## amorphous phase of InGaZnO4 (3 K/ps quench), O atom (bonded to 1 In, 1 Ga and 1 Zn; to 1 In and 3 Zn without the defect; 1.64 Å from the defect) at an O vacancy holding one H (charge +1; as H on metal; the missing O was bonded to 1 In, 1 Ga and 1 Zn; nearest metals In at 1.7 Å, Ga at 2.1 Å, Zn at 2.2 Å, Zn at 2.8 Å and Ga at 3.0 Å)
r²SCAN results
remark: not checked against measurements; a learned potential made the glass; without the cell's charged background, about 0.2 eV higher per unit of positive charge; with the core hole its sign may differ
initial-state O 1s binding-energy shift (relative to its element's mean in the defect-free film): -0.54 eV
initial-state O 1s binding-energy shift (relative to the same atom without the defect): -0.34 eV